DFT results

According to r2SCAN, an O atom (bonded to 1 In and 3 Zn; 3.98 Å from the defect) at an O vacancy holding one H (charge -1; as H on metal; the missing O was bonded to 2 In, 1 Ga and 1 Zn; nearest metals In at 1.9 Å, Ga at 1.9 Å, Zn at 2.0 Å, In at 2.7 Å and Ga at 3.6 Å) in melt-quenched amorphous InGaZnO4 (quench rate 270 K/ps) (remark: not checked against measurements; a learned potential made the glass; it may ionize in a larger cell; metals trap two of the electrons, and in HSE06 such forms are almost never as stable as charge +1; without the cell's charged background, about 0.2 eV higher per unit of positive charge; with the core hole its sign may differ) has an initial-state O 1s binding-energy shift (relative to its element's mean in the defect-free film) of -0.45 eV and an initial-state O 1s binding-energy shift (relative to the same atom without the defect) of -0.39 eV.